Compound & Space group & Theory & r2SCAN refractive index & Δn (r2SCAN) \\
\hline
BeCdZn2P4 & P2_1, no. 4 & r2SCAN, on the structure from r2SCAN, of the electrons alone, at long wavelengths & 3.664 & 0.458 \\